Computed values

* monoclinic zinc diphosphide, neutral vacant zinc site, 4e site (0.08, 0.25, 0.39), under Zn-rich conditions: DFT-r2SCAN E_f (unrelaxed) 2.99 eV, variation of the total magnetic moment 0.0 Bohr magnetons
* YMn6Ge6 (space group P6/mmm), neutral Ge vacancy, site 2d at 1/3 2/3 0.5, Ge-rich: DFT-r2SCAN defect formation enthalpy ΔH_f 2.33 eV
* Zn₂MoO₄(TeO₃) (space group P2₁), nitrogen substituting for oxygen, at (0.5, 0.11, 0.73), Wyckoff 2a: r2SCAN with HSE06 band edges zero-phonon line for electron capture in charge state 0 3.11 eV, structural relaxation energy after a defect of charge 0 captures an electron 0.95 eV, mean energy of the phonons coupled to electron capture by a center of charge 0 75 meV, lower bound on the Huang–Rhys factor S for electron capture in charge state 0 12.6, classical ΔE_b for nonradiative electron capture at charge 0 1.24 eV, luminescence peak if a centre of charge 0 captures an electron radiatively 2.16 eV
* Bi3(TeO6)(BO3) (space group P63), (11-20) surface, ending in Bi over Bi and 2 O, from the bulk band edges: DFT-HSE06 E_vac − E_VBM 6.78 eV